Computed values

HfPt4 (I4/m) / HSEsol / calculated Eg 0.00 eV
Ba2C3CdN6 (C2/m, no. 12) / DD-RSH-CAM / calculated Eg 4.99 eV
4H-Ge (P63/mmc), started as P63/mmc / r²SCAN+D3(BJ) / calculated Eg 0.29 eV
Sc2PN (R-3m) / hybrid DFT (HSE06) / calculated Eg 0.00 eV
Be2Cd3STe4 (Imm2, no. 44), at 4 GPa / HSEsol / calculated Eg 1.84 eV
Ni2TiZr (Amm2, no. 38), keeping the ScZrNi2 lattice / hybrid DFT (HSE06) / calculated Eg 0.00 eV
MgO3Si (R32, no. 155) / SCAN / calculated Eg 6.08 eV [observed: MgO3Si (enstatite, Pbca): band gap = 8.8 eV (300 K, normal-incidence specular reflectance)]
CaLaCeZn (I4/mmm) / DFT (r2SCAN) / calculated Eg 0.00 eV
MoSbTi2 (P4/mmm, no. 123) / hybrid DFT (HSE06) / calculated Eg 0.00 eV
In2Al3GaAs4P2 (Cm), at 4 GPa / DD-RSH-CAM / calculated Eg 1.49 eV
Heusler AlCu2Ti, (110)-plane biaxial strain: +2% / HISS / calculated Eg 0.00 eV
AsPSn2 (R3m, no. 160) / M06-HF / calculated Eg 5.37 eV
tetragonal Fe2B (I4/mcm), at 8 GPa / PBEsol+DMFT / calculated Eg 0.00 eV [observed: Fe2B (I4/mcm) at ambient pressure: band gap = 0 eV (a metal, no gap)]
F6KTa (Fm-3m, no. 225), keeping the TlTaF6 lattice / hybrid DFT (HSE06) / calculated Eg 8.66 eV
Cs3FrI4 (Cmmm, no. 65) / hybrid DFT (HSE06) / calculated Eg 4.77 eV
GaIn4P5 (I-4, no. 82), -4.5% axial strain in the [100] direction / N12-SX / calculated Eg 1.67 eV [observed: unstrained Ga0.2In0.8P (alloy, F-43m): band gap = 1.54 eV (single crystal, 300 K, direct, absorption)]